Simulation summary

Formula	Symmetry	Theory	Result
PtBr3I	C2/m	r²SCAN+D3(BJ)	volume 28 Å³ per atom
Sn4PbSeTe4	I4mm	N12	energy of formation -0.3 eV per atom